According to r2SCAN+rVV10, magnesium orthotellurate (No. 148) has a CB to CB+1 separation ΔE at the CBM k-point of 1.66 eV, a minimum splitting between the top two valence bands near the VBM of 0.12 eV, a lowest hole effective mass in any crystal direction of 6.35 m₀, an effective hole mass mh* along the direction of largest mass of 6.52 m₀, a depth of the highest opposite-spin valence state below the valence band maximum of 0.00 eV and a splitting between the top two valence bands at the VBM of 0.18 eV.
According to r2SCAN+rVV10, the (001) face of Cs2Mg3SnP4 (No. 72) has a surface formation energy of 0.36 J/m².
At the r2SCAN level, NbNi5Cu2 (No. 139) shows a modulus of elasticity in shear of 85 GPa and an E of 225 GPa.
According to r2SCAN, the (01-12) face of silicon oxide phosphate (No. 148) has a surface formation energy of 1.45 J/m².
According to r2SCAN+rVV10, the (001) face of NpAsTe (No. 11) has a surface formation energy of 0.38 J/m².
According to r2SCAN+rVV10, the (100) face of Bi3TeS6 (No. 11) has a surface formation energy of 0.40 J/m².
According to optB86b-vdW, (NO2)8NbSb7F48 (No. 71) has a formation energy from the elements of -1.76 eV atom⁻¹.
At the HSE06+D3 level, SrGeSe2 (No. 26) shows a calculated minimum direct band gap of 1.10 eV, a calculated band gap with SOC of 1.04 eV, a D_calc of 5.39 g cm⁻³ and a formation energy with respect to competing phases of 33 meV per atom.